{"formula": "MgSi8C8", "sg": "R-3m", "xc": "hybrid DFT (HSE06)", "calculated minimum direct band gap [eV]": 4.47, "theoretical density [g cm⁻³]": 3.19, "energy relative to competing phases [meV atom⁻¹]": 36}
{"formula": "cubic Na₁₆In₄GeTe₁₂", "sg": "I23, No. 197", "xc": "hybrid DFT (HSE06)", "calculated band-gap energy [eV]": 1.88}
{"formula": "monoclinic SrThV₂O₈", "sg": "P2₁/c, No. 14", "xc": "r2SCAN+U", "compression modulus [GPa]": 100}
{"formula": "orthorhombic CuHg₂AlTe₄", "sg": "Pmn2₁, No. 31", "xc": "strained cells' stresses (r2SCAN+rVV10)", "longitudinal (P-wave) modulus fed into AMSET [GPa]": 71}